Simulation summary

Zn_Ta in a-TaN, avg. over sites | PBEsol on r2SCAN geometries (remark: not checked against measurements; a learned potential made the glass) | energy of substitution with Zn and Ta chemical potentials taken from the bulk elements 2.18 eV